- (-111)-oriented β-ZrF4 surface, ligand transfer F* + SiCl2(CH3)2 → Cl* + SiFCl(CH3)2, which hands Cl to a top Zr atom (originally bonded to 6 F), surface unit cell of 1.80 nm²: r2SCAN+rVV10 zero-point correction to the activation barrier (from the adsorbed state) 0.00 eV, zero-point correction to the transition-state energy (relative to the separated reactants) 0.03 eV, zero-point correction to the adsorption energy before reaction 0.03 eV, zero-point correction to the reaction energy (from the separated reactants to the separated products) 0.01 eV
- amorphous oxide of Ga and Zn in the atomic ratio 5:1, Ga atom (bonded to 4 O at 1.80 to 1.92 Å), pristine structure from quench run 6: r2SCAN with semicore states (remark: such values missed their lab check; a learned potential made the glass) quadrupole coupling C_Q of ⁷¹Ga -30.4 MHz
- diamond(111), with one F on each top C atom, etch step (*C)3CF + F(g) → (*C)2CF2 + *C• (F• breaking the C-C back bond), 0.88 nm² cell: r2SCAN+rVV10 (remark: this method missed its lab check on barriers; semilocal DFT tends to lower or remove radicals' barriers) activation barrier (from the adsorbed state) 5.47 eV, transition-state energy (relative to the separated reactants) 5.38 eV
- Pt(111)/w-Al0.67Sc0.33N(0001)/Pt(111) capacitor in short circuit, 8 cation planes thick, ordered alloy with zigzag chains of the rarer cation, fcc Pt strained to fit the film, abrupt single-domain model, with Mo in place of the metal of the electrode's first plane at its top interface, at the top electrode: RPBE on r2SCAN+rVV10 geometries (remark: the same calculation in r2SCAN+rVV10 missed its lab check; an electrode reconstructed; includes any change in the interface's bonding) change in the electron barrier on polarization switching (pointing away from the electrode minus toward it) -0.65 eV
- monolayer WS2, one impact of a neutral 25 eV Ar atom, perpendicular impact, aimed 1.08 Å laterally from a surface S at the very top and 1.12 Å from a W atom 1.6 Å beneath the top, 0 K slab, at the instant of greatest force on the projectile: PBEsol on r2SCAN geometries (remark: not checked against measurements; one trajectory, not a mean) potential energy (relative to the slab at rest and the projectile far away) 9.97 eV
- H3PO4-promoted aqueous Si–Br hydrolysis in Si(SiH3)3–Br (a model cluster for Si after halogen etching), associative attack at 1 molar etchant, with 3 more water molecules included explicitly: PBE0-D3(BJ)/SMD//B3LYP-D4 (remark: this method missed its lab check; no saddle was found, so a constrained structure stands in for it) Gibbs energy of the first transition state relative to the separated reactants (Si-O forms, 25 °C) 36.4 kJ/mol
- fluorinated monoclinic HfO2(001) with 7.6 × 10¹⁴ bridging F atoms/cm², F atom (bonded to Si, and to Hf of the surface; one of 2 alike) of intact adsorbed SiF4, surface concentration Γ = 0.95 nm⁻²: PBEsol ΔSCF on r2SCAN+rVV10 geometries (remark: not checked against measurements; one of several forms of this termination; the surface is metastable, as it has a lower form; at best metastable, as a reacted form is lower) core-level F 1s binding-energy shift (relative to F bonded to Si in gaseous SiF4) -3.13 eV
- 4H-SiC, Si-site Al paired with C-site O, 4H polytype, charge -1, on the Si site with 4 C at 1.88 to 1.89 Å and the C site with 4 Si at 1.88 to 1.90 Å, atom: Al with 1 O at 1.91 Å and 3 C at 1.97 to 2.02 Å, part of the defect: PBEsol ΔSCF on r2SCAN geometries (remark: such values missed their lab check, which had only other elements) core-level Al 2p binding-energy shift (relative to Al on Si's site at charge -1) 0.70 eV
- zinc blende ZnO co-doped with 4.17% Na and 4.17% In on the cation sites, unstressed, disorder represented by a single Zn44Na2In2O48 quasirandom cell: DFT-LDA (remark: the same calculation in HSE06 missed its lab check) calculated band gap (counting any defect levels) 0.3 eV
- clean Mo(110), band of the antisymmetric W-C stretch of C bonded to O and W (one mode per cell) at the reacting site after the step W(CO)6 → W(CO)5* + CO*, 1.1 nm² supercell: r2SCAN+rVV10 (remark: such values missed their lab check in r2SCAN+rVV10; the product may have lower forms) harmonic wavenumber 414 cm-1
- C2H5 on PF3-precovered Ir(111) (2.9 PF3/nm²), 1.03 nm² surface supercell: rev-vdW-DF2 shortest bond from adsorbate C to surface Ir 2.14 Å, longest C-H bond length within the adsorbate 1.11 Å, C-C bond length within the adsorbate 1.52 Å
- bare Rh(111), intact adsorbed SiBr4, coverage 1.01 per nm²: r2SCAN on r2SCAN+rVV10 geometries (remark: at best metastable, as a reacted form is lower) work function with the adsorbate 4.11 eV
- β-Ga2O3 (C2/m), Bi on Ga's site, octahedral Ga site, neutral, 1e20 defects/cm³, averaged over directions: r2SCAN + T-matrix and Boltzmann transport (remark: this method missed its lab check) lattice thermal conductivity at 300 K (with only the defect's mass change) 15.1 W/(m K), lattice thermal conductivity at 300 K (with only the defect's force-constant change) 14.2 W/(m K)
- amorphous In-Zn oxide (In:Zn = 1:2), O atom (bonded to 1 In and 3 Zn; 2.93 Å from the defect) at an O vacancy with one H 2.9 Å away (charge -1; as H on metal; the missing O was bonded to 1 In and 3 Zn; the metals nearest to the vacant site are Zn at 1.5 Å, Zn at 1.6 Å, Zn at 1.9 Å, In at 2.7 Å and In at 2.9 Å): DFT (r2SCAN) (remark: not checked against measurements; a learned potential made the glass; metals trap two of the electrons, and in HSE06 such forms are almost never as stable as charge +1; without the cell's charged background, about 0.2 eV higher per unit of positive charge; with the core hole its sign may differ) initial-state O 1s binding-energy shift (relative to its element's mean in the defect-free film) 0.08 eV, initial-state O 1s binding-energy shift (relative to the same atom without the defect) -0.02 eV
- Si3N4 on the polar faces of GaN, N atom (bonded to 3 Ga at 1.81 to 1.88 Å; 3.0 Å from the defect's centre; 1.0 Å into the GaN from the interface at the N face (000-1) of GaN) at an N vacancy (charge +1; 3.3 Å into the GaN from the interface at the N face (000-1) of GaN) in a stack: r2SCAN ΔSCF on HSE06 geometries (remark: atoms' shifts narrowly missed their lab check; one small model of the interface) core-level N 1s binding-energy shift (relative to the same atom without the defect) 0.72 eV
- parallel bilayer GaS sliding from the AbbA BccB to the AbbA CaaC configuration, P⊥ = 1 GPa, sites bottom → top, anions uppercase: r2SCAN+rVV10 (remark: not checked against measurements) lattice constant (fixed at the lone layer's) 3.576 Å, change in the electrostatic potential step (vacuum above minus below) 31.0 mV, switchable 2D polarization (half the magnitude of the change in the vertical dipole per area) 0.137 pC/m, sliding barrier 20.61 meV per unit cell, sliding barrier per area 1.861 meV/Å², 2D elastic constant C11 of one layer 97.3 N/m
- amorphous Ga-Zn oxide (Ga:Zn = 2:1), Ga atom (bonded to 4 O; 3.30 Å from the defect) at an O vacancy holding one H (charge -1; as H on metal; the missing O was bonded to 2 Ga and 1 Zn; nearest metals Ga at 1.8 Å, Ga at 1.9 Å, Ga at 3.1 Å, Ga at 3.1 Å and Zn at 3.3 Å): HSE06 on r2SCAN geometries (remark: such values missed their lab check; a learned potential made the glass; metals trap two of the electrons) quadrupole coupling C_Q of ⁷¹Ga 30.4 MHz
- LaF3(0001), ligand transfer F* + HCOOH → HCOO* + HF, which hands HCOO to a top La atom (originally bonded to 9 F), 1.33 nm² cell: transition-state theory on rev-vdW-DF2//r2SCAN+rVV10 (remark: r2SCAN+rVV10 missed its lab check on barriers; a lower path may exist; the products lie above the transition state; the saddle may be that of another motion) log10 of the rate of crossing the barrier in s⁻¹ (from the gas at 1 Torr, per free site, 150 °C) 4.5, log10 of the rate of crossing the barrier in s⁻¹ (from the gas at 1 Torr, per free site, 250 °C) 3.8, log10 of the rate of crossing the barrier in s⁻¹ (from the gas at 1 Torr, per free site, 350 °C) 3.3, log10 of the rate constant of crossing the barrier in s⁻¹ (from the adsorbed state, 150 °C) 6.4, log10 of the rate constant of crossing the barrier in s⁻¹ (from the adsorbed state, 250 °C) 7.5, log10 of the rate constant of crossing the barrier in s⁻¹ (from the adsorbed state, 350 °C) 8.2
- Pd (Fm-3m), pure shear stress on the (111) plane in the [-1-12] direction: DFT (r2SCAN) (remark: a lower, probably false magnetic state was set aside) shear modulus (at small strain) 28.4 GPa
- pre-reaction complex for the gas-phase abstraction reaction Ti(CH3)Cl3 + NH2 → Ti(CH2)Cl3 + NH3, doublet state: PBE0-D3(BJ)//ωB97X-D3(BJ) (remark: not checked against measurements) enthalpy at 298 K relative to the separated reactants -66.8 kJ/mol
- α-cristobalite SiO2(101) with 4.9 single silanols per nm², reaction O-AlMe2* + H2O2 → O-AlMe(OOH)* + CH4 (co-reactant's ligand exchange; following O-H* + AlMe3 → O-AlMe2* + CH4; the grafted Al is bonded to one O and one OH of the surface), 1.63 nm² cell: HSE06-D3(BJ)//r2SCAN+rVV10 with a ωB97M-V cluster correction (remark: not checked against measurements; includes a rearrangement after desorption) desorption energy of the gaseous product -0.15 eV
- a single Ti adatom on W(110) under 3% of biaxial tension: transition-state theory on PBEsol with r2SCAN+rVV10's prefactor (remark: not checked against measurements) rate per path of hopping in the easiest direction (25 °C) 11000 s⁻¹, rate per path of hopping in the easiest direction (100 °C) 540000 s⁻¹, rate per path of hopping in the easiest direction (250 °C) 4.6e+07 s⁻¹, rate per path of hopping in the easiest direction (400 °C) 5.4e+08 s⁻¹
- a shorted capacitor of wurtzite AlN (0001) on Pt(111) and under Ti-ended TiN(111), 8 cation planes thick, fcc Pt and rock-salt TiN strained to fit the film, abrupt single-domain model, polarized toward the top interface: TASK on r2SCAN+rVV10 geometries (remark: not checked against measurements; an electrode reconstructed) out-of-plane electric field in the film (negative if it opposes the polarization) -5.6 MV/cm
- bare TiN(100), surface Ti atom (bonded to 5 N, and to O of the adsorbate; 0.2 Å above the adsorbate-free surface's top heavy atom) beside the adsorbed product of the step H2O → OH* + H* (H2O dissociates at a bond to H), coverage 0.86 per nm²: PBEsol ΔSCF on r2SCAN+rVV10 geometries (remark: its lab check passed, but had no case like this; the product may have lower forms) core-level Ti 2p3/2 binding-energy shift (relative to the substrate's own line) 0.74 eV